Relaxed structures from a DFT study of these cases:
- the reaction ZrI2* + F* + HI(g) → ZrI3* + HF(g) at a top Zr atom (originally bonded to 6 F) on amorphous ZrF4
- the reaction ZrI3* + F* → Zr vacancy + ZrFI3(g) at a top Zr atom (originally bonded to 6 F) on amorphous ZrF4
- the reaction Zr* + 4 F* → Zr vacancy + ZrF4(g) at a top Zr atom (originally bonded to 6 F) on amorphous ZrF4
- the reaction Zr* + 4 F* + 3 HI(g) → Zr vacancy + ZrFI3(g) + 3 HF(g) at a top Zr atom (originally bonded to 6 F) on amorphous ZrF4
- the reaction ZrI2* + F* + SiI4(g) → ZrI3* + SiFI3(g) at a top Zr atom (originally bonded to 6 F) on amorphous ZrF4
- the reaction Zr* + 4 F* + 3 SiI4(g) → Zr vacancy + ZrFI3(g) + 3 SiFI3(g) at a top Zr atom (originally bonded to 6 F) on amorphous ZrF4
- a top Zr atom (originally bonded to 6 F) carrying 2 I (the surface has 2 F fewer) on amorphous ZrF4
- a top Zr atom (originally bonded to 6 F) carrying 3 I (the surface has 3 F fewer) on amorphous ZrF4

They can include metastable forms and reference structures, such as a clean host or a free molecule. Learned potentials proposed many of the starting structures, and made any amorphous part.

A slab (F81I3Zr21), relaxed in r2SCAN+rVV10 with the first 29 atoms held:
105
Lattice="11.8 0 0 0 11.8 0 0 0 32.5" pbc="T T F"
F 5.17 3.667 6
F 0.532 4.225 6.299
F 5.885 0.834 6.603
F 3.021 1.759 6.646
F 0.841 9.251 6.901
F 9.832 0.775 7.142
Zr 4.769 2.257 7.186
F 8.232 7.753 7.41
F 10.081 3.403 7.685
F 5.358 6.38 7.696
F 0.776 6.566 7.722
Zr 11.765 4.638 8.037
F 10.121 5.927 7.964
F 6.467 2.883 8.49
F 3.026 7.664 8.563
Zr 1.106 8.451 8.568
F 0.235 2.608 8.72
F 3.941 3.478 8.74
F 10.767 8.273 8.673
F 2.725 10.107 8.707
Zr 10.246 1.605 8.767
F 4.37 0.72 8.857
F 1.751 4.505 8.991
F 11.655 0.06 9.06
Zr 8.93 7.241 9.077
F 4.989 9.115 9.229
Zr 4.928 7.051 9.395
F 8.822 0.213 9.552
F 8.221 5.291 9.582
F 8.476 9.273 9.626
F 6.936 7.436 9.737
F 8.89 2.811 9.775
Zr 4.11 10.909 9.959
F 6.307 10.973 9.996
F 5.794 5.206 10.098
F 3.439 5.863 10.094
F 0.663 9.665 10.12
F 11.211 4.995 10.151
Zr 7.011 3.533 10.316
F 0.875 7.131 10.258
F 2.128 2.297 10.401
F 2.232 11.65 10.509
Zr 3.098 3.883 10.686
F 10.237 10.472 10.843
F 10.847 1.364 10.865
F 10.044 7.138 10.926
F 7.008 1.704 11.049
F 4.996 3.063 10.953
Zr 8.108 10.775 10.986
Zr 0.231 11.48 11.087
F 3.65 9.532 11.416
F 5.026 7.473 11.498
F 4.547 0.264 11.604
F 1.437 4.854 11.648
Zr 11.724 6.222 11.834
F 7.816 4.101 12.073
F 8.324 9.125 12.186
F 8.877 0.326 12.287
F 2.532 7.261 12.311
F 0.993 1.087 12.402
F 4.058 4.929 12.352
F 1.298 10.304 12.445
F 6.625 10.947 12.462
F 0.064 8.164 12.61
F 10.183 5.156 12.651
F 2.775 2.979 12.817
F 8.012 6.592 12.954
F 10.954 11.077 12.995
Zr 4.002 8.244 13.134
Zr 5.373 0.372 13.646
F 6.116 8.302 13.648
F 3.3 0.633 13.749
F 5.242 2.47 13.667
F 4.534 10.194 13.683
F 9.11 2.666 13.809
F 6.289 4.84 13.876
F 0.407 6.028 13.858
Zr 8.457 4.686 14.037
F 7.281 0.946 14.157
F 0.725 3.535 14.152
Zr 8.121 8.29 14.201
F 10.161 8.598 14.197
F 2.341 8.941 14.193
Zr 0.277 9.667 14.174
F 11.251 1.395 14.331
Zr 1.629 1.694 14.25
Zr 4.303 4.308 14.339
F 4.238 6.591 14.282
Zr 9.39 0.54 14.405
F 8.422 10.463 14.362
F 1.292 11.413 14.754
F 10.367 4.607 15.141
F 8.72 6.503 15.148
F 3.241 2.696 15.177
F 2.441 5.074 15.259
F 10.752 10.797 15.327
F 5.212 0.109 15.496
F 7.855 3.993 15.672
Zr 0.438 4.956 15.74
F 7.427 8.61 15.918
F 4.964 4.551 16.074
F 9.059 0.987 16.183
I 0.544 7.98 16.504
I 0.89 2.232 17.01
I 11.338 5.192 18.382

A slab (F81I3Zr21), relaxed in r2SCAN+rVV10 with the first 29 atoms held:
105
Lattice="11.8 0 0 0 11.8 0 0 0 32.5" pbc="T T F"
F 5.17 3.667 6
F 0.532 4.225 6.299
F 5.885 0.834 6.603
F 3.021 1.759 6.646
F 0.841 9.251 6.901
F 9.832 0.775 7.142
Zr 4.769 2.257 7.186
F 8.232 7.753 7.41
F 10.081 3.403 7.685
F 5.358 6.38 7.696
F 0.776 6.566 7.722
Zr 11.765 4.638 8.037
F 10.121 5.927 7.964
F 6.467 2.883 8.49
F 3.026 7.664 8.563
Zr 1.106 8.451 8.568
F 0.235 2.608 8.72
F 3.941 3.478 8.74
F 10.767 8.273 8.673
F 2.725 10.107 8.707
Zr 10.246 1.605 8.767
F 4.37 0.72 8.857
F 1.751 4.505 8.991
F 11.655 0.06 9.06
Zr 8.93 7.241 9.077
F 4.989 9.115 9.229
Zr 4.928 7.051 9.395
F 8.822 0.213 9.552
F 8.221 5.291 9.582
F 6.934 7.421 9.743
F 8.455 9.267 9.662
F 8.895 2.82 9.778
Zr 4.098 10.91 9.965
F 6.294 10.988 10.009
F 11.255 5.032 10.142
F 5.781 5.183 10.064
F 3.438 5.865 10.115
F 0.657 9.664 10.125
Zr 7.004 3.521 10.296
F 0.924 7.153 10.277
F 2.134 2.305 10.399
F 2.22 11.652 10.505
Zr 3.123 3.875 10.699
F 10.222 10.494 10.831
F 10.838 1.36 10.869
F 5.009 2.995 10.909
F 10.081 7.143 10.921
Zr 8.098 10.799 11.005
F 7.053 1.711 11.079
Zr 0.225 11.474 11.108
F 3.629 9.503 11.401
F 5.015 7.464 11.495
F 4.498 0.251 11.631
F 1.465 4.872 11.67
Zr 11.773 6.253 11.839
F 7.767 4.212 12.026
F 8.356 9.181 12.227
F 8.866 0.328 12.349
F 4.278 4.889 12.313
F 0.981 1.103 12.415
F 2.516 7.194 12.362
F 10.173 5.073 12.507
F 1.316 10.327 12.47
F 6.594 10.968 12.467
F 0.059 8.195 12.613
F 2.806 3.025 12.785
F 8.131 6.644 12.889
F 10.944 11.021 12.99
Zr 3.986 8.227 13.131
F 6.155 8.378 13.577
Zr 5.301 0.353 13.676
F 5.194 2.443 13.708
F 4.477 10.181 13.685
F 3.237 0.673 13.81
Zr 8.587 4.787 13.875
F 0.207 6.068 13.896
F 8.821 2.756 13.954
F 7.211 0.886 14.214
F 11.089 1.44 14.203
F 0.649 3.544 14.18
F 6.598 4.651 14.224
F 4.455 6.61 14.224
Zr 8.091 8.319 14.237
F 10.13 8.571 14.242
F 2.318 8.904 14.187
Zr 0.259 9.663 14.206
Zr 1.531 1.718 14.291
Zr 4.237 4.302 14.311
F 8.342 10.437 14.429
Zr 9.312 0.509 14.476
F 2.459 5.161 14.575
F 1.2 11.445 14.768
F 10.221 4.556 15.033
F 3.091 2.764 15.207
F 8.534 6.433 15.167
F 10.647 10.855 15.324
F 5.142 0.061 15.523
Zr 0.472 4.986 15.827
F 7.375 8.586 15.951
F 4.834 4.58 16.067
F 8.973 1.063 16.224
I 0.53 8.203 16.604
I 0.627 2.134 17.006
F 1.915 5.19 17.011
I 10.557 5.27 18.03

A slab (F81I3Zr21), relaxed in r2SCAN+rVV10 with the first 29 atoms held:
105
Lattice="11.8 0 0 0 11.8 0 0 0 32.5" pbc="T T F"
F 5.17 3.667 6
F 0.532 4.225 6.299
F 5.885 0.834 6.603
F 3.021 1.759 6.646
F 0.841 9.251 6.901
F 9.832 0.775 7.142
Zr 4.769 2.257 7.186
F 8.232 7.753 7.41
F 10.081 3.403 7.685
F 5.358 6.38 7.696
F 0.776 6.566 7.722
Zr 11.765 4.638 8.037
F 10.121 5.927 7.964
F 6.467 2.883 8.49
F 3.026 7.664 8.563
Zr 1.106 8.451 8.568
F 0.235 2.608 8.72
F 3.941 3.478 8.74
F 10.767 8.273 8.673
F 2.725 10.107 8.707
Zr 10.246 1.605 8.767
F 4.37 0.72 8.857
F 1.751 4.505 8.991
F 11.655 0.06 9.06
Zr 8.93 7.241 9.077
F 4.989 9.115 9.229
Zr 4.928 7.051 9.395
F 8.822 0.213 9.552
F 8.221 5.291 9.582
F 8.497 9.279 9.631
F 8.867 2.791 9.729
F 6.942 7.445 9.734
F 3.433 5.854 10.047
Zr 4.115 10.904 9.961
F 6.311 10.975 10.007
F 5.805 5.21 10.102
F 0.667 9.679 10.113
F 11.19 4.96 10.173
F 0.842 7.107 10.247
Zr 7.003 3.528 10.303
F 2.077 2.304 10.433
F 2.241 11.662 10.523
Zr 3.088 3.878 10.681
F 10.87 1.381 10.882
F 10.008 7.075 10.949
F 10.258 10.513 10.858
F 5.005 3.066 10.956
Zr 8.124 10.778 10.992
F 7.013 1.703 11.053
Zr 0.264 11.512 11.119
F 3.625 9.504 11.376
F 5.034 7.475 11.483
F 4.521 0.211 11.652
F 1.417 4.84 11.675
Zr 11.71 6.201 11.829
F 8.06 4.036 11.945
F 4.086 5.032 12.238
F 8.394 9.122 12.168
F 8.881 0.299 12.338
F 2.511 7.232 12.279
F 1.289 10.25 12.448
F 0.991 1.037 12.545
F 0.023 8.154 12.539
F 6.617 10.903 12.466
F 2.917 3.041 12.745
F 10.222 5.124 12.81
F 7.892 6.548 12.895
F 10.957 11.04 13.039
Zr 3.978 8.212 13.105
F 6.306 4.656 13.516
F 6.168 8.466 13.552
Zr 5.361 0.258 13.699
F 5.268 2.323 13.672
F 4.388 10.152 13.692
F 3.309 0.634 13.908
F 9.12 2.655 13.886
Zr 8.379 4.613 13.941
F 0.379 6.114 13.879
Zr 4.331 4.191 14.115
Zr 8.113 8.215 14.141
F 7.284 0.871 14.183
F 4.491 6.668 14.2
F 10.157 8.528 14.177
F 2.235 8.759 14.234
Zr 0.246 9.586 14.159
F 8.385 10.369 14.399
Zr 9.373 0.443 14.469
F 11.217 1.339 14.508
Zr 1.585 1.578 14.523
F 0.79 3.498 14.506
F 2.599 5.216 14.608
F 1.284 11.215 14.776
F 8.866 6.366 14.985
F 3.184 2.777 15.188
F 10.702 10.705 15.349
F 7.587 4.002 15.535
F 5.301 11.692 15.538
F 4.99 4.577 15.832
Zr 0.872 5.236 15.76
F 7.448 8.355 15.891
F 8.974 0.868 16.238
F 1.331 1.425 16.378
I 0.374 7.973 16.672
I 10.403 4.14 16.785
I 2.372 4.83 17.96

A slab (F81I3Zr21), relaxed in r2SCAN+rVV10 with the first 29 atoms held:
105
Lattice="11.8 0 0 0 11.8 0 0 0 32.5" pbc="T T F"
F 5.17 3.667 6
F 0.532 4.225 6.299
F 5.885 0.834 6.603
F 3.021 1.759 6.646
F 0.841 9.251 6.901
F 9.832 0.775 7.142
Zr 4.769 2.257 7.186
F 8.232 7.753 7.41
F 10.081 3.403 7.685
F 5.358 6.38 7.696
F 0.776 6.566 7.722
Zr 11.765 4.638 8.037
F 10.121 5.927 7.964
F 6.467 2.883 8.49
F 3.026 7.664 8.563
Zr 1.106 8.451 8.568
F 0.235 2.608 8.72
F 3.941 3.478 8.74
F 10.767 8.273 8.673
F 2.725 10.107 8.707
Zr 10.246 1.605 8.767
F 4.37 0.72 8.857
F 1.751 4.505 8.991
F 11.655 0.06 9.06
Zr 8.93 7.241 9.077
F 4.989 9.115 9.229
Zr 4.928 7.051 9.395
F 8.822 0.213 9.552
F 8.221 5.291 9.582
F 8.899 2.828 9.738
F 6.93 7.461 9.727
F 8.575 9.284 9.82
Zr 4.123 10.884 9.985
F 11.247 4.922 10.131
F 5.773 5.216 10.115
F 0.637 9.728 10.085
F 6.31 10.925 10.079
F 3.412 5.929 10.185
Zr 7.012 3.503 10.284
F 0.812 7.126 10.269
F 2.241 11.737 10.491
Zr 3.124 3.934 10.597
F 10.876 1.448 10.845
F 5.009 3.033 10.777
F 7.053 1.64 10.902
F 2.114 2.357 10.856
F 10.048 7.029 10.888
Zr 8.097 10.855 11.112
Zr 0.311 11.611 11.075
F 10.314 10.651 11.209
F 3.436 9.435 11.277
F 4.969 7.464 11.498
F 4.443 0.116 11.674
F 1.435 4.768 11.682
Zr 11.72 6.137 11.891
F 7.928 3.967 12.015
F 2.344 7.163 12.293
F 8.861 0.406 12.416
F 8.305 9.26 12.359
F 3.86 4.421 12.46
F 0.952 10.335 12.503
F 10.165 4.99 12.574
F 6.584 11.073 12.562
F 0.747 1.053 12.679
F 11.671 8.063 12.686
F 5.408 2.216 12.993
F 8.35 6.701 12.979
Zr 3.838 8.161 13.1
F 6.179 5.087 13.304
F 6.061 8.354 13.643
F 4.254 10.118 13.558
Zr 5.19 0.275 13.87
F 3.133 0.642 13.895
Zr 8.301 4.786 13.878
F 0.239 5.932 13.95
F 10.565 10.929 13.905
F 9.081 2.64 13.957
F 4.163 6.635 14.206
F 2.129 8.759 14.217
F 2.874 3.077 14.277
Zr 4.869 3.778 14.311
Zr 0.162 9.454 14.298
F 7.145 0.972 14.354
Zr 7.945 8.357 14.386
F 10.025 8.468 14.492
Zr 9.149 0.644 14.56
F 8.258 10.463 14.594
Zr 1.402 1.573 14.697
F 0.535 3.454 14.834
F 11.113 1.314 14.913
F 6.989 3.64 14.945
F 1.076 11.257 14.873
F 9.859 4.765 15.119
F 7.746 6.309 15.166
F 4.919 1.925 15.265
F 5.456 11.148 15.481
F 4.718 4.574 15.993
Zr 11.723 5.109 16.144
F 7.308 8.631 16.119
F 0.228 9.13 16.134
F 8.98 0.627 16.419
F 2.07 1.411 16.427
I 2.229 6.276 16.879
I 10.133 6.873 17.524
I 11.433 3.155 18.006

A slab (F81I3Zr21), relaxed in r2SCAN+rVV10 with the first 29 atoms held:
105
Lattice="11.8 0 0 0 11.8 0 0 0 32.5" pbc="T T F"
F 5.17 3.667 6
F 0.532 4.225 6.299
F 5.885 0.834 6.603
F 3.021 1.759 6.646
F 0.841 9.251 6.901
F 9.832 0.775 7.142
Zr 4.769 2.257 7.186
F 8.232 7.753 7.41
F 10.081 3.403 7.685
F 5.358 6.38 7.696
F 0.776 6.566 7.722
Zr 11.765 4.638 8.037
F 10.121 5.927 7.964
F 6.467 2.883 8.49
F 3.026 7.664 8.563
Zr 1.106 8.451 8.568
F 0.235 2.608 8.72
F 3.941 3.478 8.74
F 10.767 8.273 8.673
F 2.725 10.107 8.707
Zr 10.246 1.605 8.767
F 4.37 0.72 8.857
F 1.751 4.505 8.991
F 11.655 0.06 9.06
Zr 8.93 7.241 9.077
F 4.989 9.115 9.229
Zr 4.928 7.051 9.395
F 8.822 0.213 9.552
F 8.221 5.291 9.582
F 8.458 9.281 9.603
F 6.935 7.431 9.748
F 8.899 2.812 9.777
Zr 4.1 10.909 9.961
F 6.29 10.99 9.99
F 5.79 5.198 10.096
F 3.433 5.862 10.082
F 0.663 9.652 10.129
F 11.2 4.979 10.162
F 0.869 7.117 10.244
Zr 7.021 3.534 10.326
F 2.133 2.299 10.414
F 2.219 11.647 10.491
Zr 3.109 3.883 10.678
F 10.222 10.47 10.813
F 10.856 1.355 10.874
F 10.033 7.121 10.928
F 7.019 1.695 11.037
F 5.004 3.051 10.962
Zr 8.092 10.777 10.972
Zr 0.23 11.464 11.089
F 3.623 9.507 11.389
F 4.987 7.457 11.499
F 4.491 0.244 11.637
F 1.438 4.835 11.642
Zr 11.729 6.216 11.824
F 7.857 4.103 12.068
F 8.279 9.12 12.145
F 8.867 0.307 12.297
F 4.083 4.935 12.323
F 2.483 7.231 12.308
F 1.042 1.065 12.397
F 1.321 10.293 12.459
F 6.581 10.933 12.452
F 0.05 8.167 12.574
F 10.18 5.188 12.724
F 2.814 2.978 12.842
F 10.956 11.022 12.949
F 7.904 6.578 12.975
Zr 3.945 8.222 13.129
F 6.082 8.405 13.582
Zr 5.334 0.301 13.674
F 5.191 2.387 13.727
F 4.397 10.175 13.686
F 0.43 6.057 13.824
F 3.278 0.629 13.874
F 9.072 2.721 13.905
F 6.315 4.721 13.884
F 10.08 8.67 14.046
F 7.239 0.965 14.113
F 0.694 3.525 14.112
Zr 8.473 4.722 14.079
F 11.169 1.372 14.165
F 4.344 6.616 14.24
Zr 8.057 8.306 14.171
Zr 0.218 9.646 14.15
Zr 1.56 1.671 14.273
Zr 4.3 4.233 14.278
F 2.23 8.842 14.256
Zr 9.321 0.538 14.42
F 8.327 10.474 14.365
F 1.22 11.392 14.77
F 2.486 5.128 14.868
F 8.785 6.572 15.107
F 3.089 2.72 15.241
F 10.45 4.721 15.335
F 10.663 10.823 15.287
F 5.294 11.75 15.515
Zr 0.604 4.98 15.683
F 7.901 4.147 15.769
F 7.355 8.578 15.894
F 4.869 4.526 16.04
F 8.96 0.99 16.19
I 0.107 7.922 16.486
I 0.476 2.164 16.941
I 1.784 5.289 18.19
